Calculated properties

* melt-quenched amorphous InGaZnO4 (quench rate 270 K/ps), O atom (neighbours Ga at 1.92 Å (which has 6 O), In at 2.05 Å (5 O), Zn at 2.10 Å (5 O), In at 2.34 Å (5 O); 3.54 Å from the defect) at an O vacancy (charge +1; the missing O was bonded to 3 In and 1 Ga; nearest metals In at 2.1 Å, In at 2.3 Å, Ga at 2.7 Å, In at 2.8 Å and In at 3.6 Å): r²SCAN (remark: a learned potential made the glass; it may ionize in a larger cell; this form is never the stable one in HSE06) spin-up minus spin-down s-electron count in the atomic PAW sphere 0.005 electrons, spin-up minus spin-down p occupancy of the atom's PAW sphere 0.039 electrons